Within DFT-r2SCAN, Al<sub>5</sub>Cu<sub>2</sub>Ir<sub>2</sub>Ni (space group Cm) is found to have a mean first-shell distance ⟨R⟩ for the Ir site of 2.636 Å.